1. W3O8 (Cmmm), +1.5% biaxial strain in the (001) plane: AM05 total energy per atom referenced to zero strain 11.65 meV per atom, average in-plane normal stress (+ tensile, − compressive) 10.24 GPa